Calculated properties

With DD-PBE0 on r²SCAN+rVV10 geometries, we obtain for perovskite-type BaTiO3 co-doped on the Ba sublattice with 1 La and 1 Na per 8 formula units (lowest-energy configuration found, relaxed to zero stress, space group Cm) (remark: not checked against measurements) a calculated electronic band gap of 3.68 eV.
With HSE06 ΔSCF on r²SCAN+rVV10 geometries, we obtain for an O atom (in C5H13InNO; bonded to H and In, and to Zn of the surface; accepting an H bond from O) of the adsorbed product of the step O-InMe(dmp)* + H2O → O-In(OH)(dmp)* + CH4 (earlier: InMe2(dmp) binds at O-H and loses Me as CH4; dmp = 3-dimethylaminopropyl) on (0001)-oriented wurtzite-phase ZnO, surface-hydroxylated to 5.6 bridging OH groups/nm² (0.92 nm⁻² coverage) (remark: not checked against measurements; the slab has an unscreened polarization field; the product may have lower forms) an O 1s XPS peak shift in binding energy, referenced to O with 2 bonded H neighbours in H2O vapour of -5.93 eV.
Calculations on one Pt atom adsorbed on a freestanding 1H-MoS2 monolayer bearing one upper-surface V_S, at 6% biaxial tension with rev-vdW-DF2 on r²SCAN+rVV10 geometries (remark: the same calculation in r2SCAN+rVV10 missed its lab check) yield a lowest-energy-site energy with respect to an adatom on the pristine monolayer of -3.00 eV and an energy at the top of the pass-through path measured from the adatom state on the pristine monolayer of -0.68 eV.
Calculations on a nearest-neighbor C_O–Al_Zr pair in monoclinic zirconia (No. 14) (lowest-energy configuration for each charge state) with HSE (remark: the supercell may bias an open shell's anisotropy; not checked against measurements) yield a Fermi level above EV at which the stable charge state changes between +2 and +1, for a hydrostatic volume change of -1.5% of 3.259 eV, a Fermi level above EV at which the stable charge state changes between +2 and +1, for a hydrostatic volume change of +1.5% of 3.334 eV, a thermodynamic transition level ε(+2/+1) relative to the valence band maximum under -2% biaxial strain in the (001) plane of 3.368 eV, a thermodynamic transition level ε(+2/+1) relative to the valence band maximum under +2% biaxial strain in the (001) plane of 3.271 eV, a thermodynamic transition level ε(+2/+1) relative to the valence band maximum, uniaxial stress along [100] giving -1% strain of 3.330 eV and a thermodynamic transition level ε(+2/+1) relative to the valence band maximum, uniaxial stress along [100] giving +1% strain of 3.254 eV.